DFT results

formula; symmetry; case; expt.; theory; electron affinity [eV]
rock-salt ZnO; Fm-3m; (001) surface, 6.4 Å film; ZnO (P63mc): electron affinity = 4.2 eV (approximate value); MS2; 4.31
BiSb5Se3Te6; Cm; ultrathin sheet, 2-layer; -; PBE+D3(BJ); 4.39
HgCdSSe (11-20) surface; R3m; slab thickness = 8.4 Å; -; LDA; 4.85
Mg2Cl3Br (11-20) surface; P-6m2; slab thickness = 4.3 Å; -; LDA; 3.74
SbBr3; R-3; sheet, 4 layers; -; r2SCAN+D4; 3.93
CdI2-type hafnium disulfide; -; ultrathin sheet, 1 ML; -; vdW-DF-cx; 5.15
C; -; Ge substituting for C in a sheet, 1 in 32; -; r²SCAN; 4.25
Cs2SnI6; Fm-3m; (111) surface, 6.7 Å film; -; PBEsol+D3(BJ); 5.13